Calculated properties

Compound  System  Functional  Remark  Result
RuAl on Al-terminated RuAl(100) (thermal ALD, pulse order: RuH2(PF3)4, Al(CH3CH(CH2)CH3)3)  doses: 10 Pa for 2 s then 100 Pa for 10 s, with 5 s purges  a mean-field microkinetic model on rev-vdW-DF2 (worse than guessing on published processes)  this model missed its lab check; growth from the precursor alone may be false; no growth of RuAl, with solid AlP favoured; that may be false, as this functional puts deposition too far uphill; the co-reactant alone keeps depositing its own metal; not yet steady  net Al gain per ALD cycle at a substrate temperature of 100 °C 0.00 atoms/nm²; net Ru gain per ALD cycle at a substrate temperature of 100 °C 0.00 atoms/nm²
thermally activated atomic layer deposition of TiAl on (110)-oriented, aluminum-terminated gamma TiAl via a Ti(CH3)Cl3–Al(C2H5)3 pulse sequence  doses: 10 Pa for 2 s then 100 Pa for 10 s, with 5 s purges  a mean-field microkinetic model on rev-vdW-DF2 (worse than guessing on published processes)  this model missed its lab check; growth from the precursor alone may be false; the model has no sink for the precursor's carbon, so any that stays limits growth; saturation is unsure, as dense layers rebuild the surface; self-limited growth, off the film's composition, with solid TiC favoured; the precursor alone deposits more if its residues can form a compound  net Al gain per ALD cycle at a substrate temperature of 200 °C 0.41 atoms/nm²; net Ti gain per ALD cycle at a substrate temperature of 200 °C 0.91 atoms/nm²